Computed values

[transition-state theory on r²SCAN+rVV10] clean Mo(110) surface, reaction MoO2Cl2 → MoO2Cl* + Cl* at a full inhibitor layer of (dimethylamino)trimethylsilane (bound by SiMe3(NMe2) → SiC5H14N* + ½ H2; 2.0 per nm²), A = 1.54 nm², P = 10 Pa (remark: not checked against measurements; an upper limit; the inhibitors move aside, over an unknown barrier; with estimated vibrations): log10 of the net rate per site in s⁻¹ at 250 °C, for this reaction in the absence of competing ones = 4.2, log10 of the net rate per site in s⁻¹ at 400 °C, for this reaction in the absence of competing ones = 4.2, log10 of the net rate per site in s⁻¹ at 550 °C, for this reaction in the absence of competing ones = 4.1
[LDA] P42/nmc tetragonal Hf0.5Zr0.5O2, Mg on 6.25% of cation sites, compensating O vacancies on 3.12% of O sites, Hf15Zr15Mg2O62 SQS supercell, one configuration, matched to the polar phase's (001) plane at +2% biaxial strain, own lowest-energy orientation (remark: not checked against measurements; the tetragonal cell is distorted, and is tetragonal only on average): tr(ε∞)/3 = 5.14